First-principles data

Formula & Space group & Case & Functional & Remark & Result \\
\hline
zinc gallium tin antimonide (ZnGaSnSb3) & Imm2 & neutral Sb_Sn center, 30 atoms/cell & MS-B86bl & - & electronic density of states near the Fermi level (within about 0.4 eV) 0.132 states/eV per atom \\
Y8C3NS4 & R-3m & - & HSE12 & - & electronic density of states near the Fermi level (within about 0.4 eV) 0.122 states/eV per atom \\
copper zinc tin oxide (Cu3ZnSn2O6) & P4mm & - & BEEF-vdW & - & electronic density of states near the Fermi level (within about 0.4 eV) 0.414 states/eV per atom \\
HfRh4Zn2Si & P4/mmm & As substituting for Si, 1 in 4 & DFT-HSE06 & - & electronic density of states near the Fermi level (within about 0.4 eV) 0.193 states/eV per atom \\
Ti2FeIr2PdAl2 & P-4m2 & In_Ir center (8-fold site), substitution level 1/8 & DFT-r2SCAN & - & electronic density of states near the Fermi level (within about 0.4 eV) 0.473 states/eV per atom; degree of spin polarisation around EF 15.15 %; net spin magnetic moment per cell 4.044 Bohr magnetons; largest local magnetic moment (spin contribution) 1.922 Bohr magnetons \\
Zr-Pd-Sn compound ZrPdSn & P63/mmc & - & r²SCAN+SOC & - & electronic density of states near the Fermi level (within about 0.4 eV) 0.615 states/eV per atom \\
hafnium molybdenum platinum silicide (HfMoPt4Si6) & Pm & neutral O_i center, 24 atoms/cell & OFR2 & - & electronic density of states near the Fermi level (within about 0.4 eV) 0.238 states/eV per atom \\
infinite-layer barium cuprate & - & N_O center, substitution level 1/16 & optB88-vdW & doubtful & electronic density of states near the Fermi level (within about 0.4 eV) 0.419 states/eV per atom \\
zirconium cobalt germanide (Zr4Co7Ge6) & Im-3m & - & optB86b-vdW & - & electronic density of states near the Fermi level (within about 0.4 eV) 0.572 states/eV per atom \\
Mg-Zn compound Mg4Zn3 & R-3 & neutral V_Zn center, 28 atoms/cell & r²SCAN+rVV10 & - & electronic density of states near the Fermi level (within about 0.4 eV) 0.289 states/eV per atom \\
Y6Se2S3 & P-1 & neutral V_Y center (next to 3 S and 3 Se), 33 atoms/cell & DFT-PBEsol & doubtful: it relaxed to a cell whose proportions differ from the given one's by over 8% & electronic density of states near the Fermi level (within about 0.4 eV) 0.588 states/eV per atom \\
cobalt aluminum silicide (CoAlSi) & P21/m & Pd_Co center, substitution level 1/12 & DFT-PBEsol & - & electronic density of states near the Fermi level (within about 0.4 eV) 0.461 states/eV per atom \\
yttrium nickel silicide (YNi3Si3) & I4/mmm & neutral V_Si center (4-fold site), 28 atoms/cell & DFT-HSE06 & - & electronic density of states near the Fermi level (within about 0.4 eV) 0.353 states/eV per atom \\
Ti8C3N2 & C2/m & neutral C_N center, 26 atoms/cell & HISS & - & electronic density of states near the Fermi level (within about 0.4 eV) 0.327 states/eV per atom \\
Zr3MoAl2N2 & P3m1 & - & SOGGA11 & - & electronic density of states near the Fermi level (within about 0.4 eV) 0.461 states/eV per atom \\
Au (gold) & C2/m & - & HISS+SOC & - & electronic density of states near the Fermi level (within about 0.4 eV) 0.233 states/eV per atom \\
zirconium molybdenum carbide (Zr2Mo2C3) & P-1 & B_C center (next to 3 Mo and 3 Zr), substitution level 1/15 & DFT-PBEsol & - & electronic density of states near the Fermi level (within about 0.4 eV) 0.446 states/eV per atom \\
iridium aluminum germanide (Ir2Al8Ge) & C2/m & - & mBEEF & - & electronic density of states near the Fermi level (within about 0.4 eV) 0.247 states/eV per atom \\
lanthanum cobalt silicide (LaCoSi3) & I4mm & - & TM & - & electronic density of states near the Fermi level (within about 0.4 eV) 0.369 states/eV per atom \\
CaZn2Al2 & Cmme & Ge substituting for Al (5-fold site), 1 in 12 & DFT (LDA) & - & electronic density of states near the Fermi level (within about 0.4 eV) 0.324 states/eV per atom \\
Mg-Ir-Zn compound Mg6IrZn & I4/mmm & Pt_Ir center, 20% Pt doping & HSE12s & - & electronic density of states near the Fermi level (within about 0.4 eV) 0.264 states/eV per atom \\
WCo4Al & P-3m1 & - & WC & - & electronic density of states near the Fermi level (within about 0.4 eV) 1.295 states/eV per atom; degree of spin polarisation around EF -26.96 %; largest local magnetic moment (spin contribution) 1.361 Bohr magnetons \\
Sn5SiGe6 & P1 & Bi_Sn center (next to 3 Ge and 1 Sn), substitution level 1/10 & rev-vdW-DF2 & - & electronic density of states near the Fermi level (within about 0.4 eV) 0.175 states/eV per atom \\
Y-Pd-Ga compound Y2PdGa & Fm-3m & neutral Pd_Ga center, 32 atoms/cell & DFT-PBEsol & - & electronic density of states near the Fermi level (within about 0.4 eV) 0.649 states/eV per atom \\